CsTl3Cd2Ti2O8 (space group P-4) by GGA-PBEsol => onset of strong absorption (10 per μm) 2.724 eV, reflectance at 589 nm 19.73 %, refractive index at 589 nm 2.598, extinction coefficient at 589 nm 0.000, refractive index at 193 nm 2.010, extinction coefficient at 193 nm 1.488
Nb5As4 (space group I4/m) by GGA-PBEsol => density of states within about 0.4 eV of the Fermi level 0.417 states/eV per atom
cubic CaSiO3 perovskite (space group Pm-3m) by HISS => calculated band gap 7.32 eV
PtCu6 (space group R-3m), Vac(Cu)^0 center (site 1 of 3), 28-atom supercell, Cu-rich conditions by r²SCAN => defect formation energy 1.01 eV
Cu2SnTe3 (space group Imm2) by r2SCAN+SOC => density of states within about 0.2 eV of the Fermi level 0.090 states/eV per atom
Zn3S2Te (space group Imm2) by SevenNet-0 (machine-learned potential) => energy of formation -0.66 eV/atom
Ti7C3N4 (space group R-3m), B substituting for N (site 2 of 2), 25% B by r²SCAN => lattice constant a 3.033 Å, lattice constant c 52.83 Å, mean distance from the doped site to its 6 nearest neighbours 2.249 Å, change in volume per atom 2.771 %
SrTeF6 (space group C2/m), (100) surface, 4.5 Å film by HSE => ionization energy 7.50 eV